Computed values

*CH2ICHO → *CH2ICH + *O over Ru(0001) by rev-vdW-DF2 (remark: further bonds break past the saddle) → transition-state O–C bond length for the bond being broken 1.97 Å, rigid-slab imaginary frequency at the first-order saddle point, given as a positive number 362 cm⁻¹, q_ads(TS), net Bader charge -0.80 e, change in forward activation energy on including zero-point energy -0.06 eV
the reaction cyclo[CH(O)CHCHCHCH]* → (Cp)* + O* on W(110) by rev-vdW-DF2 → transition-state O–C bond length for the bond being broken 1.74 Å, rigid-slab imaginary frequency at the first-order saddle point, given as a positive number 355 cm⁻¹, q_ads(TS), net Bader charge -1.74 e, change in forward activation energy on including zero-point energy -0.06 eV
*COOH → *COH + *O over Mo(321) by rev-vdW-DF2 → transition-state O–C bond length for the bond being broken 1.71 Å, rigid-slab imaginary frequency at the first-order saddle point, given as a positive number 502 cm⁻¹, q_ads(TS), net Bader charge -1.45 e, change in forward activation energy on including zero-point energy -0.09 eV